formula, space group, case, theory, result
HfSbS4, -, "phosphorus at the sulfur position (P_S) (next to 2 Hf and 1 Sb) in a sheet, 1 out of 24", r2SCAN+SOC, work function 6.01 eV
SrYAuSe3(010), P2_1/m, 10.2 Å thick film, optB88-vdW, conduction band minimum below the vacuum level 4.28 eV